[LDA] Mn3Ga in P63/mmc, (0001) surface, 4.0 Å film: magnetic moment = 0.2 μ_B/atom
[MACE-MPA-0 (machine-learned potential)] Y3Ti3Al2C2 in #99, Vac_Al^{0} (8-fold site), 30-atom supercell, elemental reference states: formation enthalpy = 2.2 eV
[HSE06@PBE] ordered GeS0.2Te0.8(010) slab in #8, d_slab = 4.1 Å: calculated band gap = 0.9 eV
[GGA-PBE] α-WO3(100) slab in #130, d_slab = 7.9 Å: E_vac − E_VBM = 8.3 eV
[LDA] In in Fm-3m, (111) surface, 10.7 Å film: average DOS within approximately ±0.2 eV of the Fermi level = 0.393 states/eV per atom
[GGA-PBEsol] Ti2NbAl8 in #8: average DOS within approximately ±0.4 eV of the Fermi level = 0.458 states/eV per atom
[HSE06@PBE] zinc-blende AlN(110) slab, d_slab = 9.3 Å: calculated band gap = 3.9 eV [expt.: bulk AlN (zinc blende, F-43m): band gap 5.34 eV (indirect)]
[rev-vdW-DF2] In4Sn3Pb in #121 (remark: doubtful: it includes the strain energy of another functional's geometry): E_form = 0.1 eV per atom
[PET-OMat-S (machine-learned potential)] WC-type MoP(11-20) slab, d_slab = 9.6 Å: surface energy = 2.3 J/m^2
[Stillinger-Weber (force field)] Cd3Hg5Zn2Te10 in P1: average volume per atom = 33 Å3/atom
[PET-OMAD-S+D3(BJ) (machine-learned potential)] Al5InP6 in #8: K_0 = 84 GPa
[GGA-PBEsol] ordered Cd0.5Zn0.5S in #115, Al_Cd, site fraction 1/8: substitution energy E_sub = 0.1 eV
[rVV10] ordered GeSb2Se0.5Te3.5 in #8, nanosheet, layer number N = 1: cleavage energy = 0.4 J/m^2
[GGA-PBEsol] galena (PbS) in Fm-3m, (110) surface, 14.6 Å film: surface energy = 0.5 J/m^2
[GGA-PBE] BC2N(110) slab in #17, d_slab = 12.8 Å: calculated direct band gap = 0.346 eV
[GGA-PBE] scheelite-type LuVO4 in #88: length of lattice vector a = 4.994 Å, c lattice constant = 11.04 Å
[r²SCAN] Ru2FeSn(110) slab in #225, d_slab = 6.5 Å (remark: doubtful: it includes the strain energy of another functional's geometry): surface energy = 2.0 J/m^2
[RPBE] TaNbN in P3m1, neutral N vacancy, 27-atom cell: average DOS within approximately ±0.4 eV of the Fermi level = 0.491 states/eV per atom
[BLYP] MgAl2(10-11) slab in #164, d_slab = 7.6 Å: average DOS within approximately ±0.2 eV of the Fermi level = 0.436 states/eV per atom
[PBE+D3] ordered MgSbSe2.5S0.5, nanosheet (remark: doubtful: it includes the strain energy of another functional's geometry): mixing energy relative to isostructural MgSbSe3 and MgSbS3 sheets = 0.700 meV/atom
[r²SCAN] LiBr in #139, Vac_Br^{0}, in-plane strain: +2% biaxial, plane: (001), cell size: 32 atoms, μ_Br at the Br-rich limit (remark: doubtful: it includes the strain energy of another functional's geometry): formation enthalpy = 4.6 eV
[PBE+D3(BJ)] Hf3ZrSe5Te3 in Pm, neutral Te vacancy (site 2 of 3), 24-atom cell (remark: doubtful: the moment doesn't fit the electron count, so bands are partly filled on this k-mesh): total spin magnetic moment of the cell = 1.348 μ_B, largest local spin magnetic moment μ_spin = 0.204 μ_B
[r²SCAN] TiFeB2(100) slab in #31, d_slab = 6.0 Å (remark: not the ground state; doubtful: it includes the strain energy of another functional's geometry): surface energy = 3.3 J/m^2
[LAK] HfZr3Ti2N6 in #164, Vac_Zr^{0} (site 1 of 2), 48-atom supercell, elemental reference states (remark: doubtful: it includes the strain energy of another functional's geometry): formation enthalpy = 1.2 eV
[SevenNet-0 (machine-learned potential)] Au2AlSn(11-20) slab in #187, d_slab = 8.2 Å: surface energy = 0.4 J/m^2
[rSCAN] ordered Cs0.5Rb0.5CuO2(010) slab in #38, d_slab = 5.1 Å: electron affinity χ = 2.0 eV
[GGA-PBEsol] ZnGeN2(010) slab in #14, d_slab = 6.4 Å: surface energy = 1.4 J/m^2
[GGA-PBE] Si4Ge3Sn in Pm, neutral Ge vacancy (site 1 of 3), under +0.75% of biaxial strain in the (100) plane (on the ordered crystal's own axes), 32-atom cell, from the pure elements: formation enthalpy = 1.6 eV
[r²SCAN] ordered Si0.5Sn0.5 in #44, Vac_Si^{0} (site 1 of 3), 30-atom host supercell, Si-rich regime (remark: doubtful): formation enthalpy = 2.0 eV
[PET-OMAD-S (machine-learned potential)] rock-salt ScBi: E_form = -0.7 eV per atom
[GGA-PBE] Sn2HfGeN4 in #8, vanadium atom occupying a Ge lattice site, site fraction 1/4: total spin magnetic moment of the cell = 1 μ_B, largest local spin magnetic moment μ_spin = 0.570 μ_B
[vdW-DF-cx] AuPS4 in I-4 (remark: doubtful: it includes the strain energy of another functional's geometry): E_form = -0.1 eV per atom